Computed values

Formula; Space group; System; Functional; Result
cadmium indium oxide (Cd3InO4); No. 121; -; r²SCAN; lowest principal value of ρe-ph at 300 K from r2SCAN with any correction for spin-orbit interaction 17.33 μΩ cm
LaHfSbO6; No. 149; -; r²SCAN; calculated direct band gap 4.15 eV
sodium aluminum oxide (NaAlO2); No. 33; -; r2SCAN+rVV10; "maximum directional lattice thermal conductivity at 300 K from the Boltzmann transport equation with r2SCAN 11.38 W/(m K); isotope effect P = κ_pure/κ_nat − 1 on the lattice thermal conductivity at 300 K in vdW-corrected r2SCAN 0.16 %"
Al2Te2Se; No. 9; -; r2SCAN+rVV10; E_f -0.7 eV atom⁻¹
UMoO5; Pcca; -; r2SCAN+U; "ρ 7.04 g/cc; E_compound − E_competing phases -16 meV atom⁻¹"
Ni2MnTi3(AsO4)6; No. 146; -; r2SCAN+U; "thermal-conductivity-weighted median phonon mean free path Λ50 at 300 K (Boltzmann transport, r2SCAN with Hubbard U) 20.0 nm; four-phonon scattering fraction for heat-carrying modes at 300 K from the Boltzmann transport equation with r2SCAN+U 21.2 %"
InSb4Te7; No. 164; -; r2SCAN+rVV10; compression modulus 33 GPa
calcium cobalt nitride (Ca3CoN3); No. 176; -; r²SCAN; mean atomic volume 16 Å³ per atom
La5Pd5Cu2; C2/m; -; r²SCAN; "second-largest principal plasma energy ħω_p as a fraction of the largest 0.95; integrated solar absorptance A_sol of an optically flat surface 44 %; T_vis (daylight, 10 nm thick film) 35 %; plasmonic quality factor −ε1/ε2 at 633 nm 0.18; spectral reflectance at 633 nm 52 %; ΔR between polarizations at 633 nm 2 points"
Li2PdO2; Immm; -; HSE06+D3; magnetic moment per atom 0.0 μ_B/atom
chalcopyrite AgAlS2; -; -; DD-RSH-CAM with spin-orbit coupling; calculated energy by which the lowest direct gap exceeds the band gap with the DD-RSH-CAM functional 0.02 eV
tantalum vanadium oxide (Ta9VO25); No. 82; -; r²SCAN; "high-frequency dielectric constant 4.73; lowest zone-centre optical mode frequency 28 cm⁻¹; highest Γ-point phonon frequency including LO–TO splitting 1030 cm⁻¹; average polar-mode frequency ⟨ω⟩ 51 cm⁻¹"
ordered Ba0.5Sr0.5PbO3; No. 31; (010) slab; r²SCAN; surface energy per unit area 1.0 J/m²
Nb5Se2S2; No. 12; -; phonons alone in r2SCAN, at 300 K; electron λ_mfp (300 K, r2SCAN) 2.7 nm
Ta-Ni-Rh compound Ta2NiRh5; No. 55; -; r²SCAN; "ρ 13.80 g/cc; E_compound − E_competing phases 6 meV atom⁻¹; cohesive energy (E_coh) 6.57 eV atom⁻¹; total density of states (TDOS) at EF 0.64 per eV per atom"
La3Tl; Pm-3m; -; r²SCAN; "ρ 7.88 g/cc; E_compound − E_competing phases 3 meV atom⁻¹; cohesive energy (E_coh) 3.79 eV atom⁻¹; total density of states (TDOS) at EF 1.13 per eV per atom"